Simulation summary

V5Mo3 (space group Cmmm) | DFT (r2SCAN) | Fermi-level density of states 1.05 per eV per atom
Ta2Co3Ni2 (space group C2/m) | DFT (r2SCAN) | Fermi-level density of states 0.62 per eV per atom
YZrAu4Zn2 (space group P4/mmm) | DFT (r2SCAN) | Fermi-level density of states 0.48 per eV per atom
LaPdZnAl2 (space group Imm2) | DFT (r2SCAN) | Fermi-level density of states 0.55 per eV per atom
Sc6NiCu (space group I4/mmm) | DFT (r2SCAN) | Fermi-level density of states 0.79 per eV per atom
CaMgPd2Ga2 (space group P-3m1) | DFT (r2SCAN) | Fermi-level density of states 0.37 per eV per atom
Ca2FeRh2 (space group Immm) | DFT (r2SCAN) | Fermi-level density of states 0.42 per eV per atom
Sr5Al4 (space group C2/m) | DFT (r2SCAN) | Fermi-level density of states 0.67 per eV per atom
SrYIn (space group P4/nmm) | DFT (r2SCAN) | Fermi-level density of states 0.46 per eV per atom
Ba5PdAg (space group P21/m) | DFT (r2SCAN) | Fermi-level density of states 0.61 per eV per atom
Hf6ZnBi2 (space group P-62m) | DFT (r2SCAN) | Fermi-level density of states 0.40 per eV per atom
V2NiRh (space group P4/mmm) | DFT (r2SCAN) | Fermi-level density of states 0.90 per eV per atom